First-principles data

According to HSE, Ga3Fe in P42/mnm has a computed widest gap near the Fermi level of 0.925 eV and a computed gap between filled and empty levels of 0.925 eV.

According to DSH, wurtzite MgTe has a computed widest gap near the Fermi level of 3.965 eV and a computed gap between filled and empty levels of 3.965 eV. Experimentally, MgTe (P63mc) has a band gap of 3.49 eV (β, wurtzite, direct).

At the optB88-vdW level, WSTe in Cm shows a computed widest gap near the Fermi level of 0.476 eV and a computed gap between filled and empty levels of 0.476 eV.

At the DFT-LDA level, Ag_Mg in MgB4 in Pnma (on 1 of 8 sublattice sites) shows a computed widest gap near the Fermi level of 0.225 eV and a computed gap between filled and empty levels of 0.000 eV.

According to HSE, a neutral In vacancy (site 1 of 3) in Sc2In3N5 in R3m (30-atom cell) has a computed widest gap near the Fermi level of 0.958 eV, a computed gap between filled and empty levels of 0.958 eV, a net spin moment of the cell of 3 μB and a largest spin moment on one atom of 0.635 μB.

According to HISS, B1 GaN has a computed widest gap near the Fermi level of 2.696 eV and a computed gap between filled and empty levels of 2.696 eV. Measurements on GaN (adamantine) find a band gap of 3.4 eV (300 K).

According to SG4, As_S in a sheet of Zr2HfS3Se3 (on 1 of 12 sublattice sites) has a computed widest gap near the Fermi level of 0.394 eV and a computed gap between filled and empty levels of 0.000 eV.

According to r²SCAN, As_N in pyrite-type GeN2 (6.25% As substitution) has a computed widest gap near the Fermi level of 1.654 eV and a computed gap between filled and empty levels of 1.654 eV.

According to GW (G0W0 from r2SCAN), v_S^0 (next to 2 Cd and 2 Mg) in Cd5MgS2Te4 in Cm (supercell of 24 atoms) has a computed widest gap near the Fermi level of 1.488 eV and a computed gap between filled and empty levels of 1.488 eV.

At the HSE level, Mg_Ca in K2NiF4-type Ca2SiO4 (on 1 of 10 sublattice sites) shows a computed widest gap near the Fermi level of 6.259 eV and a computed gap between filled and empty levels of 6.259 eV.

According to HISS, Br_i^0 in VRbOBr4 in C2 (supercell of 28 atoms) (remark: doubtful) has a computed widest gap near the Fermi level of 2.062 eV.

According to PBE0, a neutral Cl vacancy in Tl2TiFCl4 in P4/mmm (32-atom cell) (remark: doubtful) has a computed widest gap near the Fermi level of 1.160 eV.